Formula & Space group & Method & Mixing energy relative to In$_{4}$AlP$_{4}$Sb and Ga$_{4}$AlP$_{4}$Sb in the R3m structure [meV/atom] \\
\hline
InGa$_{3}$AlP$_{4}$Sb & #6 & DFT (r2SCAN) & -1.389 \\